First-principles data

Within DFT-HSE06, Y2AgGa9 (P4/mmm) is found to have a DOS within ~0.4 eV of EF of 0.247 states/eV per atom.
A slab cut parallel to the (100) plane of Ca2CuFeO3S (about 8 Å thick) was studied in DFT-HSE06 (remark: doubtful), where its calculated energy gap equals 1.00 eV.
Within r²SCAN+SOC, a tungsten atom occupying a niobium lattice site (5-fold site) in tetragonal Nb4N3 (1 in 20) is found to have a DOS within ~0.4 eV of EF of 0.368 states/eV per atom.
The neutral boron vacancy in Fe4Co3NiB4 (Amm2) (36-atom cell, from the pure elements) was studied in r²SCAN+rVV10 (remark: doubtful: it includes the strain energy of another functional's geometry), where its formation enthalpy equals 1.33 eV.
LiCuZnHfS4 (P222) was studied in SevenNet-0 (machine-learned potential), where its speed of sound (shear waves, polycrystal) equals 1.961 km s⁻¹ and its Debye temperature from elastic constants equals 238.5 K.
Within r²SCAN+SOC, an antimony atom occupying a tin lattice site in a sheet of ordered Sn0.5Ge0.5Se2 (25% Sb) is found to have a WF of 5.51 eV.
Neutral antimony on the calcium site (9-fold site) in Ca3Cu2Mn2Sb4 (P-3m1) (33-atom cell, from the pure elements) was studied in DFT-r2SCAN (remark: doubtful: it includes the strain energy of another functional's geometry), where its formation enthalpy equals 3.99 eV.
Within DFT-PBEsol, the ScIrGa2 (110) surface (Cmcm) (11.5 Å film) is found to have a surface energy σ of 1.89 J/m^2.
Within DFT-r2SCAN, a slab cut parallel to the (100) plane of Pd7In (about 8 Å thick, with Mg for the outermost In) is found to have a calculated energy gap of 0.00 eV.
Within r²SCAN+SOC, the ZrWMoN2 (010) surface (Cc) (10.4 Å film) (remark: doubtful: it includes the strain energy of another functional's geometry) is found to have a surface energy σ of 2.48 J/m^2.
Within DFT-r2SCAN, neutral nickel on the antimony site in CoNi2InSb (P-6m2) (30-atom cell) is found to have a spin polarization ratio near the Fermi energy of -30.64 %, a M_tot per cell of 8.774 Bohr magnetons and a largest on-site spin moment of 1.462 Bohr magnetons.
A zinc atom occupying a gallium lattice site (site 4 of 4) in Ga4Al2P3Sb3 (P3m1) (1 in 12) was studied in HISS, where its calculated largest Eg near the Fermi energy equals 0.496 eV and its calculated E_LUMO − E_HOMO equals 0.000 eV.
Within DFT-PBEsol, the beta1-K2UF6 (10-10) surface (22.7 Å film) is found to have a net magnetization of 0.22 μB/atom.
Within DFT-r2SCAN, a copper atom occupying a manganese lattice site in TiMn2Al (P4/mmm) (1 in 16) (remark: doubtful) is found to have a DOS within ~0.4 eV of EF of 0.603 states/eV per atom, a spin polarization ratio near the Fermi energy of -24.58 %, a M_tot per cell of 25.28 Bohr magnetons and a largest on-site spin moment of 2.805 Bohr magnetons.
the Pb2Sn2S3Se (110) surface (P4mm) (8.8 Å film) was studied in DFT-r2SCAN, where its CBM depth below vacuum equals 3.41 eV.
Within DFT-HSE06, a titanium atom occupying a tantalum lattice site (site 1 of 3) in Ta5Al3 (Cmmm) (1 in 20) is found to have a DOS within ~0.4 eV of EF of 0.449 states/eV per atom.